rVV10 run on orthorhombic Mo1 Nb1 S2 Se2 (space group Imm2, orthorhombic), I(S) defect (next to 3 Nb), 25% I substitution finished: density of states within about 0.4 eV of the Fermi level = 0.315 states/eV per atom
PBEsol run on monoclinic Pt1 S2 Te3 Y6 (space group C2/m, monoclinic), Br(S) defect, 1/8 substitution finished: density of states within about 0.4 eV of the Fermi level = 0.476 states/eV per atom
HISS run on tetragonal Ca2 Cu3 Ga4 Zn1 (space group P-4m2, tetragonal) finished: density of states within about 0.4 eV of the Fermi level = 0.313 states/eV per atom
r2SCAN+SOC run on monoclinic Al5 Ta1 Ti4 (space group P2/m, monoclinic) finished: density of states within about 0.4 eV of the Fermi level = 0.715 states/eV per atom
r2SCAN+SOC run on K3WS4 (space group I-43m), neutral K vacancy, 32-atom cell finished: density of states within about 0.4 eV of the Fermi level = 0.530 states/eV per atom
HSE06 run on PdNiIn4 (space group Fmmm), Zn substituting for In, 1 in 16 finished: density of states within about 0.4 eV of the Fermi level = 0.342 states/eV per atom
HSE06 run on tetragonal C1 N2 Nb1 Ti2 (space group I4/mmm, tetragonal), neutral Cᵢ defect, 30 atoms/cell finished: density of states within about 0.4 eV of the Fermi level = 0.270 states/eV per atom
r2SCAN run on V2FePt6 (space group P-62m), neutral Pt-on-V antisite, 27-atom cell (remark: not the ground state; doubtful) finished: density of states within about 0.4 eV of the Fermi level = 0.744 states/eV per atom, spin polarisation near the Fermi level = -12.90 %, net spin moment of the cell = 9.125 μB, largest spin moment on one atom = 3.245 μB
vdW-DF-cx run on Ba2Au4ZnGa3 (space group C222), Al substituting for Ga (4-fold site), 1 in 9 finished: density of states within about 0.4 eV of the Fermi level = 0.528 states/eV per atom
PBEsol run on CdSb2 (space group I4122), Si substituting for Sb, 1 in 16 finished: density of states within about 0.4 eV of the Fermi level = 0.398 states/eV per atom
HSE06 run on monoclinic Cu4 Si4 Zr3 (space group C2/m, monoclinic), Hf(Zr) defect (12-fold site), 1/9 substitution finished: density of states within about 0.4 eV of the Fermi level = 0.326 states/eV per atom
r2SCAN run on tetragonal La4 Sb1 Te7 (space group P-4m2, tetragonal), neutral V(Te) defect (site 3 of 5), 24 atoms/cell (remark: doubtful: the k-mesh, or the interpolation on it, may be too coarse) finished: density of states within about 0.4 eV of the Fermi level = 0.162 states/eV per atom
TPSS run on tetragonal Br2 Cl4 Cs2 Nb1 (space group I4/mmm, tetragonal) finished: density of states within about 0.4 eV of the Fermi level = 0.845 states/eV per atom
HSE12s run on trigonal Ag1 Al3 Ti2 (space group P3m1, trigonal), neutral Ti(Ag) defect, 24 atoms/cell finished: density of states within about 0.4 eV of the Fermi level = 0.528 states/eV per atom
r2SCAN+SOC run on tetragonal Ga1 La1 Mg1 Pd2 (space group I-4m2, tetragonal), Ca(La) defect, 1/5 substitution finished: density of states within about 0.4 eV of the Fermi level = 0.521 states/eV per atom
optB88-vdW run on hexagonal C1 Hf1 Te1 Zr1 (space group P6₃mc, hexagonal) finished: density of states within about 0.4 eV of the Fermi level = 0.269 states/eV per atom